NaLiRa2Ag2As4 (C222, no. 21) by HSE -> N(E) within ~0.4 eV of E_F 0.080 states/eV per atom, mixing energy relative to LiRaAgAs2 and NaRaAgAs2 in the I-4m2 structure 0.247 meV per atom